Compound & Space group & Method & Density of states at the Fermi level [per eV per atom] \\
\hline
La3PS2 & P-3m1 & r2SCAN+rVV10 & 0.40 \\
Ti$_3$V & Cmcm, orthorhombic & r²SCAN & 0.95 \\